a-In–Ga–Zn–O with cation ratio In:Ga:Zn = 2:1:1, Ga atom (with a share of the trapped electrons; neighbours O at 1.89, 1.94 and 2.01 Å; nearest metal Zn at 2.47 Å; 1.8 Å from the defect) at an O vacancy holding one H (charge -1; as H on metal; the missing O was bonded to 1 In, 1 Ga and 1 Zn; nearest metals Zn at 1.5 Å, Ga at 1.8 Å, In at 2.0 Å, Ga at 2.7 Å and Zn at 3.5 Å)
functional: HSE06 on r2SCAN geometries
remark: such values missed their lab check; a learned potential made the glass; the structure isn't a minimum in HSE06; it may ionize in a larger cell; metals trap two of the electrons, and in HSE06 such forms are almost never as stable as charge +1
⁷¹Ga C_Q: -26.2 MHz
electric field gradient asymmetry parameter: 0.30

near-interface Ge dangling bond with two Si and one Ge back-bonds at SiO₂ on strain-relaxed Si₀.₅Ge₀.₅(001), 0.9 Å into the Si0.5Ge0.5 from interface 1, total charge 0, reaction: Ge-H → H in one of that atom's back bonds
functional: r2SCAN meta-GGA
remark: one path at one site in one model; the products have a lower arrangement; only H's modes are counted, with one too many at the saddle; the same calculation in HSE06 missed its lab check
ZPE correction to the forward barrier (H): -0.031 eV
change in forward barrier height due to zero-point energy, deuterated: -0.022 eV
zero-point energy correction to the reverse barrier for hydrogen: 0.010 eV
ΔZPE of the reverse barrier with deuterium: 0.007 eV
zero-point energy of the products minus that of the reactants, with hydrogen: -0.042 eV
zero-point energy correction to the reaction energy, with deuterium: -0.029 eV

bare beta-Si₃N₄(0001), reaction SiCl3* → SiCl2* + Cl* (further dissociation; following Si2Cl6 → SiCl3* + SiCl3*; the grafted Si is bonded to one N of the surface; SiCl3 = trichlorosilyl), 1.50 nm² simulation cell
functional: RPBE//r2SCAN+rVV10
remark: not checked against measurements; other bonds change too; the starting surface has a lower form
E_a,rev: 3.05 eV

H₂O₂/HF oxidation of the Ge-Ge bond in GeH(OH)₂-GeH₃, a cluster model of germanium, in water, 1 mol dm⁻³ preassociated etchant, 3 further water molecules treated explicitly, oxidation in more than one elementary step
functional: LC-ωPBE-D3(BJ)/SMD//B3LYP-D4
remark: this method missed its lab check
Gibbs free energy of the reactant complex relative to the separated reactants at 25 °C: 20.2 kJ/mol
G(TS1) − G(separated reactants) for Ge–O bond formation with H transfer at 25 °C: 115.2 kJ/mol
ΔG for forming the first intermediate, an adduct, from the separate reactants at 25 °C: 45.3 kJ/mol
Gibbs free energy change ΔG on going from the separated reactants to the second TS (Ge–F bond formation) at 25 °C: 100.1 kJ/mol
ΔG(separated reactants → adduct Int2) at 25 °C: 85.6 kJ/mol
Gibbs energy of the third transition state relative to the separated reactants (Ge-O forms, Ge-Ge breaks, O-O breaks and 2 H transfers, 25 °C): 146.6 kJ/mol

Si(100)-(2×1), with one OH and one H on each dimer, and every OH on the same side of the row, band of the O-H stretch of OH bonded to Hf and Si (one mode per cell) at the reacting site before the step O-H* + O-HfCl3* → (O)2HfCl2* + HCl (earlier: HfCl4 binds at O-H and loses Cl as HCl), 1.2 nm² cell
functional: DFT (PBEsol)
remark: not checked against measurements; rough, from few k-points
IR band intensity per simulation cell (sum over both field directions parallel to the surface): 240 km/mol

second transition state in the aqueous cleavage of the Si-Si bond of SiH-Si at a corner of a ten-atom cage cut from silicon and capped with H, as on a (111) face (a cluster model of silicon) by water (helped by NH3), 3 further explicit waters, etchant at 1 mol/L, direct path with no adduct; at this point: H transfer
functional: B3LYP-D4/C-PCM
Si–Si(leaving group) distance: 4.119 Å
absolute value of the imaginary frequency: 943 cm-1

the reaction HCOOH* → COOH* + H* on Mo(110) precovered with 7.1 CO per nm², 1.12 nm² cell
functional: harmonic transition-state theory on RPBE//rev-vdW-DF2
remark: the barrier may be too high, as the path starts above the reactants' lowest state; any barrier to entering the layer is left out
log10 of the reactive sticking coefficient at 300 °C, neglecting site blocking by the layer: -3.5

gaseous SeF3, name: selenium trifluoride
functional: G0W0@ωB97X-D3(BJ)//ωB97X-D3(BJ)
remark: not checked against measurements
binding energy of occupied level 1, counted from the highest, with levels of like energy grouped: 11.3 eV
binding energy of occupied level 2, counted from the highest, with levels of like energy grouped: 13.1 eV
binding energy of occupied level 3, counted from the highest, with levels of like energy grouped: 13.6 eV
binding energy of occupied level 4, counted from the highest, with levels of like energy grouped: 14.7 eV
binding energy of occupied level 5, counted from the highest, with levels of like energy grouped: 15.0 eV
binding energy of occupied level 6, counted from the highest, with levels of like energy grouped: 15.2 eV

uncovered (111) face of iridium, band of the bend of SiH bonded to three Ir (the higher in wavenumber of 2 such; one mode per cell) at the reacting site after the step SiH2Cl* → SiH2* + Cl* (earlier: SiH2Cl2 dissociates at its bond to Cl), slab model with a cell area of 1.0 nm²
functional: rev-vdW-DF2
remark: not checked against measurements; one H had left the Si atom beforehand, which the equation doesn't show; the product may have lower forms
I_IR per cell (E ⊥ surface): 2.1 km/mol

amorphous Ga-Zn-O with Ga:Zn = 1:5, O atom (bonded to 1 Ga and 3 Zn; 3.40 Å from the defect) at an O vacancy holding one H (charge -1; as H on metal; the missing O was bonded to 1 Ga and 3 Zn; nearest metals Ga at 1.7 Å, Zn at 1.8 Å, Zn at 2.3 Å, Zn at 2.6 Å and Zn at 3.1 Å)
functional: LAK on r2SCAN geometries
remark: such values missed their lab check; a learned potential made the glass; it may ionize in a larger cell; metals trap two of the electrons, and in HSE06 such forms are almost never as stable as charge +1
NQCC C_Q for ¹⁷O: 2.73 MHz

a single Bi adatom at a close-packed step of Ag(100)
functional: RPBE
adatom energy at the step bottom relative to the terrace: -0.101 eV

gaseous InCl2(iPr-amd), name: dichloro(N,N'-diisopropylacetamidinato)indium
functional: G0W0@ωB97X-D3(BJ)//ωB97X-D3(BJ)
remark: not checked against measurements
binding energy of occupied level 14, counted from the highest, with levels of like energy grouped: 15.7 eV
binding energy of occupied level 15, counted from the highest, with levels of like energy grouped: 15.9 eV
binding energy of occupied level 16, counted from the highest, with levels of like energy grouped: 16.8 eV
binding energy of occupied level 17, counted from the highest, with levels of like energy grouped: 17.3 eV
binding energy of occupied level 18, counted from the highest, with levels of like energy grouped: 18.0 eV
binding energy of occupied level 19, counted from the highest, with levels of like energy grouped: 19.3 eV

B diffusion along the Σ5 (001) twist grain boundary in bcc W
functional: RPBE
remark: the same calculation in r2SCAN missed its lab check
segregation energy from the energetically most favorable site in bulk tungsten (negative if exothermic): -4.06 eV

gas-phase DEA of SiCl₃(hmds) with loss of a neutral bis(trimethylsilyl)aminyl radical to give SiCl₃⁻, hmds: bis(trimethylsilyl)amido
functional: B2GP-PLYP-D3(BJ)//ωB97X-D3(BJ)
remark: not checked against measurements
thermochemical threshold at 0 K: 2.07 eV

amorphous SiO2 with 4.1 F per nm², etch step (*O)SiF3 + CHF3(g) → *OCHF2 + SiF4(g) (CHF3 breaking the last Si-O back bond; once the site has reacted with 2 HF), at the Si that starts bonded to F at 1.56, F at 1.57, F at 1.57 and O at 1.60 Å, whose 1.60 Å bond breaks, 1.45 nm² cell
functional: r2SCAN+rVV10
remark: one patch of a glass that a learned potential made; one site of one small amorphous model; the surface is metastable, as it has a lower form
length of the new oxygen–carbon bond in the reaction product: 1.36 Å

a-In–Ga–Zn–O with cation ratio In:Ga:Zn = 5:1:6, O atom (bonded to 4 In; 2.94 Å from the defect) at an O vacancy (charge +2; the missing O was bonded to 2 In and 2 Zn; nearest metals Zn at 2.1 Å, In at 2.2 Å, In at 2.6 Å, Zn at 2.8 Å and Zn at 3.1 Å)
functional: r2SCAN meta-GGA
remark: not checked against measurements; a learned potential made the glass; without the cell's charged background, about 0.2 eV higher per unit of positive charge; with the core hole its sign may differ
ΔE_B(O 1s, initial state) with respect to the pristine-film O average: 0.62 eV
initial-state O 1s core-level binding energy shift relative to the same atom in the defect-free structure: 0.46 eV

amorphous Na2Si2O5, one Ar atom, at one cell's bottleneck, in a ring of 2 Na, 5 Si and 7 O atoms, centred 1.3 Å from the nearest atom of the undisturbed glass, closest contact Ar to O 2.60 Å
functional: PBE0-D3(BJ) on r2SCAN+rVV10 geometries
remark: not checked against measurements; a learned potential made the glass; bonds of the glass change
bottleneck energy of the easiest permeation path through the glass, relative to the permeant in vacuum: 1.51 eV
bottleneck energy of the easiest diffusion path through the glass, relative to the most stable site: 1.36 eV

InGaZnO₄, O recoil, layered, ordered Ga/Zn sites, lattice constants b < a < c, 1 Ga + 3 In neighbours, 182 atoms, T = 0 K, PKA direction [-0.05 1 0.05], 39° from the nearest bond direction, impact parameter 0.5 Å on the O atom 3.3 Å along the path, single run with E_PKA = 15.7 eV
functional: RPBE on r2SCAN geometries
remark: not checked against measurements; may be off, as a trajectory didn't conserve energy well; may depend on the k-points and the cell's size
max. PE over trajectory frames (perfect lattice taken as zero): 11.27 eV

oxygen incorporated interstitially at the asymmetric Σ75 (3 4̄ 0)/(2 1̄1 10) interface between CsCl-type NiAl grains misoriented by 52.2°, position 73 in the MLIP stability order of 141 sites (most stable = 1), coverage of 0.81 solute atoms per nm²
functional: DFT (PBEsol)
remark: not checked against measurements; counted from an added atom in the bulk, though it's lower there on a host's site; it moved off that site as it relaxed; may depend on the cell's size
segregation energy from an interstitial site in bulk NiAl (negative if bound): -1.33 eV

amorphous Ga-Zn oxide (Ga:Zn = 5:1), O atom (bonded to 3 Ga; 3.93 Å from the defect) at an O vacancy holding one H (charge +1; as H on metal; the missing O was bonded to 3 Ga; nearest metals Ga at 1.9 Å, Ga at 2.0 Å, Ga at 2.1 Å, Ga at 3.0 Å and Ga at 3.5 Å)
functional: LAK on r2SCAN geometries
remark: such values missed their lab check; a learned potential made the glass
NQCC C_Q for ¹⁷O: 4.63 MHz

AlN, pair made of sulfur substituting for nitrogen and sulfur substituting for nitrogen, charge 0, atom: S with 4 Al at 2.20 to 2.42 Å, part of the defect
functional: r2SCAN meta-GGA
QTAIM atomic charge of S in the ground state: -1.67 e

clean, distorted cubic TaN(100) surface, S atom (bonded to H and C, and to Ta of the surface) of intact adsorbed MeSH, areal coverage of 0.65 per square nanometer
functional: PBEsol ΔSCF on r2SCAN+rVV10 geometries
remark: its lab check passed, but had no case like this; the thin slab distorts; the surface is metastable, as it has a lower form; the slab is probably too thin, so it may be 0.4 eV off
S 2p3/2 core-level binding energy relative to E_F (calibrated against one experimental peak): 164.33 eV

a single Re adatom on bare rutile TiO2(110), unreacted with the surface
functional: DFT (PBEsol)
remark: the same calculation in r2SCAN+rVV10 missed its lab check; rests on an intact structure that is metastable against reacting with the surface; depends on the slab's thickness
−E_ads, relative to the free atom (positive for stable adsorption): 3.61 eV

CCHCHCCHC* → CHCHCCHC* + C* step on the mixed Mo/Si-terminated (110) surface of tetragonal MoSi₂
functional: optB88-vdW//rev-vdW-DF2
remark: the same calculation in rev-vdW-DF2 missed its lab check; the barrier may be too low, as DFT didn't follow the whole path
E_a from the adsorbed reactant: 1.52 eV

amorphous Al₂O₃ with an amorphous HfO₂ overlayer, O atom (bonded to 2 Al at 1.75 to 1.76 Å and 1 Hf at 2.11 Å; 2.4 Å from the defect's centre; 0.9 Å into the amorphous Al2O3 from the interface) at interstitial H (charge -1; 0.1 Å into the amorphous HfO2 from the interface) in a stack
functional: r2SCAN ΔSCF on HSE06 geometries
remark: atoms' shifts narrowly missed their lab check; one small model of the interface; includes a wider rearrangement of the stack
O 1s XPS peak shift toward higher binding energy from the average position inside the amorphous Al₂O₃ before the defect is introduced: 0.11 eV

HfO₂ (space group Pca2₁), tungsten substituting for hafnium, μ_tot(q = -3) = 1 μB, μ_tot(q = -4) = 0 μB
functional: DD-r2SCAN
remark: such values missed their lab check
vertical electron photoionization energy of the defect in charge state -4: 2.15 eV
vertical emission energy for recombination of a valence band hole with the defect in charge state -4: 4.72 eV

amorphous In-Zn-O with In:Zn = 1:2, O atom (bonded to 2 In and 2 Zn; 4.00 Å from the defect) at interstitial H (charge -1; as a hydroxyl; nearest metals Zn at 2.5 Å, Zn at 2.6 Å, Zn at 2.7 Å, Zn at 2.8 Å and Zn at 2.9 Å)
functional: r2SCAN meta-GGA
remark: not checked against measurements; a learned potential made the glass; it may ionize in a larger cell; metals trap two of the electrons, and in HSE06 such forms are almost never as stable as charge +1; includes a lasting rearrangement of the glass; without the cell's charged background, about 0.2 eV higher per unit of positive charge; with the core hole its sign may differ
ΔE_B(O 1s, initial state) with respect to the pristine-film O average: 0.05 eV
initial-state O 1s core-level binding energy shift relative to the same atom in the defect-free structure: 0.14 eV

AlMe2(OiPr) adsorbed on bare β-Ga2O3(010), coverage 0.73 per nm², intact
functional: r2SCAN+rVV10
remark: the surface is metastable, as it has a lower form; at best metastable, as a reacted form is lower in r2SCAN+rVV10
net QTAIM charge of the adsorbate: 0.45 e
vacuum energy level shift on adsorption: -0.71 eV

bare Co(0001), band of the skeletal bend at CH bonded to two C and Co (the higher in wavenumber of 2 such; 2 modes per cell) at the reacting site after the step aniline → NHPh* + H* (aniline dissociates at a bond to H), 0.8 nm² cell
functional: rev-vdW-DF2
remark: such values missed their lab check in r2SCAN+rVV10; the product may have lower forms
intensity-weighted average harmonic wavenumber: 550 cm-1

amorphous In-Zn-O with In:Zn = 1:5, O atom (bonded to 1 In and 3 Zn; 3.61 Å from the defect) at an O vacancy with one H 2.3 Å away (charge -1; as H on metal; the missing O was bonded to 1 In and 4 Zn; the metals nearest to the vacant site are Zn at 1.5 Å, Zn at 1.7 Å, Zn at 2.0 Å, Zn at 2.4 Å and In at 2.4 Å)
functional: r2SCAN meta-GGA
remark: not checked against measurements; a learned potential made the glass; it may ionize in a larger cell; metals trap two of the electrons, and in HSE06 such forms are almost never as stable as charge +1; without the cell's charged background, about 0.2 eV higher per unit of positive charge; with the core hole its sign may differ
ΔE_B(O 1s, initial state) with respect to the pristine-film O average: -0.14 eV
initial-state O 1s core-level binding energy shift relative to the same atom in the defect-free structure: -0.13 eV

Co/wurtzite ZnO(101̄0) (single adatom, bare surface), adsorbed without reacting with the surface
functional: HSE06+D3(BJ)//r2SCAN+rVV10
remark: the same calculation in r2SCAN+rVV10 missed its lab check
−E_ads, relative to the free atom (positive for stable adsorption): 2.02 eV

bare amorphous Al2O3, surface Al atom (bonded to 4 O, and to P of the adsorbate; 1.2 Å below the adsorbate-free surface's top heavy atom) beside intact adsorbed PH3, coverage 0.90 per nm²
functional: r2SCAN+rVV10
remark: one small patch, and a learned potential made the glass
shortest Al–O bond length: 1.72 Å
largest bond length d(Al–O): 1.88 Å
Al–P bond length to the adsorbate: 2.59 Å